Computed values

Formula, Symmetry, Case, Functional, Calculated E_gap [eV]
Hf5CN4(110), "I4/mmm, #139", 9.0 Å slab, N12, 0.00